Computed values

beta-sodium disulfide [No. 194], +1% biaxial strain parallel to (0001), zero out-of-plane strain by GGA-PBEsol (remark: doubtful) → static dielectric constant 8.2
InGa3Al2N6 [No. 115], under biaxial strain of -1.5% in the (001) plane by GGA-PBE → static dielectric constant 10.7
B1 magnesium sulfide, under biaxial strain of +2.25% in the (111) plane by GGA-PBEsol → static dielectric constant 16.5 [experiment: unstrained MgS (rock salt, Fm-3m): static permittivity 11]
CdZn3S4 [Pm], -0.8% biaxial strain in the (100) plane by GGA-PBEsol → static dielectric constant 9.0
GaAl2P3 [No. 156], in the unit cell of GaAl2As3 by GGA-PBEsol → static dielectric constant 12.6
cubic cadmium fluoride by GGA-PBE → static dielectric constant 9.1 [experiment: static permittivity 8.49 (fluorite, 298 K)]
GaAl2N3 [P3m1] by GGA-PBEsol → static dielectric constant 9.0
vacancy-ordered double perovskite cesium tellurium chloride [No. 225] by GGA-PBEsol → static dielectric constant 7.4